Simulation summary

RS-DDH gives orthorhombic zirconium tungsten nitride (Zr3WN6) in Cmc21 a calculated widest gap in the density of states around EF of 2.355 eV and a calculated energy gap between occupied and unoccupied states of 2.355 eV.